compound, space group, method, G [GPa], Young's modulus [GPa], negative ratio of transverse to axial strain, ρ [g/cc], bulk modulus (K) [GPa], A^U
Fe6YGe6, "P6/mmm, no. 191", r²SCAN, 82.2, 203, 0.24, 7.68, 127, 0.31
BiPd5, "Cmmm, no. 65", r²SCAN, 39.5, 109, 0.38, 12.5, 156, 1.0